* SrHfO$_3$ in Pnma, +1.2% biaxial strain in the (001) plane: PET-OMat-S (machine-learned potential) volume per atom 14.1 A^3/atom